{"formula": "the gas-phase dissociation CoH(CO)4 → Co(CO)4 + H", "xc": "r2SCAN-D4//ωB97X-D3(BJ)", "remark": "not checked against measurements; the double hybrid and the other functionals disagree", "D_0 [eV]": 2.68}
{"formula": "gas-phase dissociation PCl2(OEt) → PCl(OEt) + Cl", "xc": "r2SCAN-D4//ωB97X-D3(BJ)", "remark": "not checked against measurements", "D_0 [eV]": 3.54}
{"formula": "vapor-phase elimination of atomic Cl from Sn(SiCl3)Cl3 to give Sn(SiCl3)Cl2", "xc": "ωB97M-V//ωB97X-D3(BJ)", "remark": "not checked against measurements", "D_0 [eV]": 3.64}
{"formula": "the gas-phase dissociation Ru(NH2)3 → Ru(NH2)2 + NH2", "xc": "B2GP-PLYP-D3(BJ)//ωB97X-D3(BJ)", "remark": "not checked against measurements; a ground state's spin is unsure", "D_0 [eV]": 3.36}
{"formula": "gas-phase dissociation SiMe2Br2 → SiMeBr2 + CH3", "xc": "PBE0-D3(BJ)//ωB97X-D3(BJ)", "remark": "not checked against measurements", "D_0 [eV]": 3.75}
{"formula": "dissociation of gaseous NbO(OH) into NbO and OH", "xc": "CCSD(T)//ωB97X-D3(BJ)", "remark": "not checked against measurements; some of this molecule's thresholds have a large triples correction", "D_0 [eV]": 4.67}
{"formula": "the gas-phase dissociation RhS2 → RhS + S", "xc": "B2GP-PLYP-D3(BJ)//ωB97X-D3(BJ)", "remark": "not checked against measurements; a ground state's spin is unsure; a species has a lower, rearranged form", "D_0 [eV]": 3.39}
{"formula": "the gas-phase dissociation CuMe → Cu + CH3", "xc": "B2GP-PLYP-D3(BJ)//ωB97X-D3(BJ)", "remark": "not checked against measurements", "D_0 [eV]": 2.38}
{"formula": "the gas-phase dissociation Se(NEtMe)(OH) → Se(NEtMe) + OH", "xc": "CCSD(T)//ωB97X-D3(BJ)", "remark": "not checked against measurements", "D_0 [eV]": 2.64}
{"formula": "the gas-phase dissociation Ir(NO) → Ir + NO", "xc": "CCSD(T)//ωB97X-D3(BJ)", "remark": "not checked against measurements; some of this molecule's thresholds have a large triples correction; includes a large, rough spin-orbit shift", "D_0 [eV]": 2.91}
{"formula": "gas-phase dissociation TiCp(OH)3 → Ti(OH)3 + Cp", "xc": "B2GP-PLYP-D3(BJ)//ωB97X-D3(BJ)", "remark": "not checked against measurements", "D_0 [eV]": 3.11}
{"formula": "dissociation of gaseous MoO(OH)2 into MoO(OH) and OH", "xc": "r2SCAN-D4//ωB97X-D3(BJ)", "remark": "not checked against measurements; a ground state's spin is unsure", "D_0 [eV]": 4.34}
{"formula": "gas-phase dissociation CoH(chd) → CoH + chd", "case": "chd: 1,3-cyclohexadiene", "xc": "r2SCAN-D4//ωB97X-D3(BJ)", "remark": "not checked against measurements", "D_0 [eV]": 2.08}
{"formula": "the gas-phase dissociation Re(OMe) → Re + OCH3", "xc": "ωB97M-V//ωB97X-D3(BJ)", "remark": "not checked against measurements", "D_0 [eV]": 2.74}
{"formula": "the gas-phase dissociation PCl → P + Cl", "xc": "ωB97M-V//ωB97X-D3(BJ)", "remark": "not checked against measurements", "D_0 [eV]": 3.43}
{"formula": "gas-phase dissociation dmae → CH2NMe2 + HCHO", "case": "parent molecule: 2-dimethylaminoethoxyl radical", "xc": "r2SCAN-D4//ωB97X-D3(BJ)", "remark": "not checked against measurements", "D_0 [eV]": 0.44}
{"formula": "the gas-phase dissociation Mo(C4H6)(CO)3 → Mo(CO)3 + 1,3-C4H6", "case": "ligand: butadiene", "xc": "ωB97M-V//ωB97X-D3(BJ)", "remark": "not checked against measurements", "D_0 [eV]": 2.33}
{"formula": "gas-phase dissociation InHMe → InH + CH3", "xc": "PBE0-D3(BJ)//ωB97X-D3(BJ)", "remark": "not checked against measurements", "D_0 [eV]": 1.15}
{"formula": "gas-phase dissociation Cu(NHMe) → Cu + NHMe", "xc": "ωB97M-V//ωB97X-D3(BJ)", "remark": "not checked against measurements", "D_0 [eV]": 2.15}
{"formula": "dissociation of gaseous P(NCO)3 into P(NCO)2 and NCO", "xc": "PBE0-D3(BJ)//ωB97X-D3(BJ)", "remark": "not checked against measurements", "D_0 [eV]": 3.57}
{"formula": "vapor-phase elimination of atomic S from ReS3 to give ReS2", "xc": "CCSD(T)//ωB97X-D3(BJ)", "remark": "not checked against measurements; some of this molecule's thresholds have a large triples correction", "D_0 [eV]": 4.93}
{"formula": "Ga(NH3)(g) dissociating to Ga(g) and NH3(g)", "xc": "r2SCAN-D4//ωB97X-D3(BJ)", "remark": "not checked against measurements", "D_0 [eV]": 0.43}
{"formula": "gas-phase dissociation Bi(vinyl)3 → Bi(vinyl)2 + C2H3", "xc": "B2GP-PLYP-D3(BJ)//ωB97X-D3(BJ)", "remark": "not checked against measurements", "D_0 [eV]": 2.43}
{"formula": "the gas-phase dissociation TaCl4Br → TaCl3Br + Cl", "xc": "PBE0-D3(BJ)//ωB97X-D3(BJ)", "remark": "not checked against measurements", "D_0 [eV]": 3.61}
{"formula": "vapor-phase elimination of atomic O from WO2Br to give WOBr", "xc": "B2GP-PLYP-D3(BJ)//ωB97X-D3(BJ)", "remark": "not checked against measurements", "D_0 [eV]": 7.31}
{"formula": "gas-phase dissociation MoO2(NMe2) → MoO(NMe2) + O", "xc": "PBE0-D3(BJ)//ωB97X-D3(BJ)", "remark": "not checked against measurements", "D_0 [eV]": 6.43}
{"formula": "the gas-phase dissociation GaMe(OH)2 → GaMe(OH) + OH", "xc": "ωB97M-V//ωB97X-D3(BJ)", "remark": "not checked against measurements", "D_0 [eV]": 4.45}
{"formula": "dissociation of gaseous GaH3(OH2) into GaH3 and H2O", "xc": "ωB97M-V//ωB97X-D3(BJ)", "remark": "not checked against measurements", "D_0 [eV]": 0.46}
{"formula": "gas-phase dissociation B(vinyl) → B + C2H3", "xc": "PBE0-D3(BJ)//ωB97X-D3(BJ)", "remark": "not checked against measurements", "D_0 [eV]": 4.21}
{"formula": "gas-phase dissociation AlH3(thf) → AlH3 + THF", "case": "thf: tetrahydrofuran", "xc": "r2SCAN-D4//ωB97X-D3(BJ)", "remark": "not checked against measurements", "D_0 [eV]": 1.09}
{"formula": "the gas-phase dissociation SiF3(SH) → SiF3 + SH", "xc": "CCSD(T)//ωB97X-D3(BJ)", "remark": "not checked against measurements", "D_0 [eV]": 4.15}
{"formula": "the gas-phase dissociation AlCl(OMe) → Al(OMe) + Cl", "xc": "CCSD(T)//ωB97X-D3(BJ)", "remark": "not checked against measurements", "D_0 [eV]": 2.93}